Simulation summary

- triclinic BaSn₂VCl₈ in P-1, #2: r²SCAN+U+rVV10 nearest-neighbour bond length d(V–Cl) 2.48 angstrom, nearest-neighbour bond length d(Sn–Cl) 2.55 angstrom, nearest-neighbour bond length d(Ba–Cl) 3.09 angstrom
- trigonal Ti₈Au₂C₃N₃ in P-3m1, #164: DFT (r2SCAN) ε′(633 nm) -0.88, optical dielectric constant (imaginary part, 633 nm) 18
- Sr2CrPt4Ga3 in P-4m2: DFT (r2SCAN) avg. Bader vol. (Sr) 17.6 Å3, avg. Bader vol. (Cr) 13.3 Å3, avg. Bader vol. (Pt) 25.6 Å3, avg. Bader vol. (Ga) 15.0 Å3
- rhombohedral Li₂ZnMnCl₆ in R3, #146: r²SCAN+U me* in the ab plane 0.68 m₀, conduction-band effective mass along c 0.63 m₀
- cubic yttrium fluoride in Pm-3m, #221: GW (G0W0 from r²SCAN) calculated band gap Eg 11.67 eV
- Sr10MgRu4O20 in I4/m: DFT (r2SCAN) m*_DOS (electrons) 8.7 m₀, NC (300 K) 6.5e+20 per cm³, spacing of the two lowest conduction bands in the spin channel of the CBM 0.13 eV, hole effective mass 8.3 m₀, hole DOS mass mdh 10 m₀, effective density of states in the valence band at 300 K 8.2e+20 per cm³
- tetragonal Hf₃Fe₂Ag in P4/mmm, #123: DFT (r2SCAN) plasma frequency ωp 3.67 eV, √⟨v_F²⟩ 4.23 ×10⁵ m/s, electrical resistivity times electron MFP 16.4 ×10⁻¹⁶ Ω m², min. plasma freq. 1.31 eV, max. plasma freq. 4.40 eV, electrical resistivity times electron mean free path (ρ·λ) for transport along the best axis 11.6 ×10⁻¹⁶ Ω m²
- orthorhombic Ce₂Ni₃Si₅ in Ibam, #72: DFT (r2SCAN) d ln μ/d ln V of the magnetic moment μ 1.99, bulk modulus B 127 GPa